Simulation summary

We ran r²SCAN on orthorhombic CaPbO3 (calcium metaplumbate) (space group #62) and found that its formation energy is -1.9 eV/atom.

We ran r2SCAN+U on monoclinic FeMg7Cu16O32 (space group #5) and found that its shear modulus is 29 GPa and its Young's modulus is 78 GPa.

We ran HSE on orthorhombic GaLaSr2O5 (space group #46) and found that its formation energy is -2.8 eV/atom.

When Mg2CdSe3 (space group Cc) is calculated with r2SCAN+rVV10 (remark: no self-trapped carrier was found), the hole self-trapping energy is 0.00 eV.

We ran RPBE on the (110) surface of L12 AuPd3 and found that its surface energy is 1.2 J/m2.

We ran r²SCAN on tetragonal Zr2SiAs3 (space group #115) and found that its volume is 19 Å³/atom.

We ran r²SCAN on the (0001) surface of Mg2SbN (space group P63/mmc) (remark: on the Mg side of (0001), nearest to Mg) and found that its barrier to splitting gaseous H2 in r2SCAN is 1.137 eV, its energy of H2's fragments side by side in r2SCAN is -0.19 eV and its transition-state energy for splitting H2 in r2SCAN is 1.14 eV.

We ran r²SCAN on the (001) surface of tetragonal Al4RhSm2Ge2 (space group #139) and found that its adsorption energy of OH by r2SCAN is -1.81 eV, its adsorption energy of Cl by r2SCAN is -2.71 eV and its adsorption energy of Cl less that of OH by r2SCAN is -0.908 eV.

When orthorhombic VNiTe2 (space group #53) is calculated with r²SCAN, the magnetic moment is 0.0 μB/atom.

We ran r²SCAN on orthorhombic Zn3As2O6 (zinc orthoarsenite) (space group #55) and found that its magnetic moment is 0.0 μB/atom.

We ran r²SCAN on tetragonal Ru2LaGe2 (space group #139) and found that its magnetic moment is 0.0 μB/atom.

When hexagonal GaCd7 (space group #187) is calculated with r²SCAN, the elongation of the equilibrium shape is 1, the flatness of the equilibrium shape is 1.6, the mean surface energy of the equilibrium shape is 0.39 J/m², the formation energy of a 5 nm particle is 0.122 eV per atom and the share of the equilibrium shape on {0001} is 38.5 %.